{"compound": "glassy hafnium strontium silicon oxide (Hf₀.₆₉Sr₀.₁₆Si₀.₁₅O₁.₈₄)", "method": "r²SCAN+rVV10", "remark": "a learned potential made the glass", "mass per unit volume [g/cc]": 7.539, "Young's modulus (Y) [GPa]": 113, "average number of nearest neighbors per cation": 6.09, "avg. bond length [Å]": 2.154, "ΔE_form [eV atom⁻¹]": -3.57}
{"compound": "glassy niobium hafnium oxide (Nb₀.₅₄Hf₀.₄₆O₂.₂₇)", "method": "r²SCAN with HSE06's shift", "remark": "a learned potential made the glass", "calculated Tauc gap [eV]": 4.34, "n (λ = 633 nm)": 2.151}
{"compound": "glassy aluminum lanthanum tantalum oxide (Al₀.₅₁La₀.₃₄Ta₀.₁₅O₁.₆₅)", "method": "r²SCAN+rVV10", "remark": "a learned potential made the glass", "mass per unit volume [g/cc]": 5.289, "Young's modulus (Y) [GPa]": 95.1, "average number of nearest neighbors per cation": 5.43, "avg. bond length [Å]": 2.134, "ΔE_form [eV atom⁻¹]": -3.40}
{"compound": "glassy SiCaON (21.3 at.% Si, 20.5 at.% Ca, 48.3 at.% O and 9.9 at.% N)", "method": "r2SCAN", "remark": "a learned potential made the glass", "static relative permittivity ε_r": 10.3}
{"compound": "glassy SiBON (26.7 at.% Si, 14.4 at.% B, 27.1 at.% O and 31.8 at.% N)", "method": "r²SCAN+rVV10", "remark": "a learned potential made the glass", "mass per unit volume [g/cc]": 2.516, "Young's modulus (Y) [GPa]": 135, "average number of nearest neighbors per cation": 3.62, "avg. bond length [Å]": 1.623, "ΔE_form [eV atom⁻¹]": -1.74}
{"compound": "glassy silicon aluminum oxide (Si₀.₅₁Al₀.₄₉O₁.₇₅₅)", "method": "r2SCAN", "remark": "a learned potential made the glass", "static relative permittivity ε_r": 5.74}
{"compound": "amorphous Ba30Al28Hf23Sc19 oxide", "method": "r²SCAN+rVV10", "remark": "a learned potential made the glass", "mass per unit volume [g/cc]": 5.434, "Young's modulus (Y) [GPa]": 82.3, "average number of nearest neighbors per cation": 5.77, "avg. bond length [Å]": 2.286, "ΔE_form [eV atom⁻¹]": -3.46}
{"compound": "glassy yttrium silicon oxide (Y₀.₇₁Si₀.₂₉O₁.₆₄₅)", "method": "r²SCAN with HSE06's shift", "remark": "a learned potential made the glass", "calculated Tauc gap [eV]": 5.78, "n (λ = 633 nm)": 1.871}